CoPd2 (Immm) | r2SCAN meta-GGA | lowest optical phonon at the zone centre (negative if imaginary): 124.3 cm⁻¹